Calculated properties

r2SCAN+rVV10 gives As substituting for Te in Pt2Se3Te (P2/m) (1 in 4) a density of states within about 0.4 eV of the Fermi energy of 0.218 states/eV per atom.

PBEsol predicts that a neutral Mo-on-Ta antisite (next to 2 Mo, 2 Ta and 4 W) in Ta3W3Mo2 (Amm2) (32-atom cell) has a density of states within about 0.4 eV of the Fermi energy of 0.511 states/eV per atom.

PBEsol gives Fe3Co6Ni4Pd2 intermetallic (Cm) a density of states within about 0.4 eV of the Fermi energy of 1.198 states/eV per atom, a near-EF spin polarization of -56.98 %, a maximum local spin moment of 2.514 μB and a mixing enthalpy with respect to R3m FeCo2Ni2 and R3m FeCo2Pd2 of 9.286 meV per atom.

r2SCAN+rVV10+SOC gives Ba substituting for Sr in SrPt3P (C2/m) (1 in 6) (remark: doubtful: the cells may differ in a second way, such as a distortion that only some of them made, so their differences needn't come from the stated change) a density of states within about 0.4 eV of the Fermi energy of 0.341 states/eV per atom.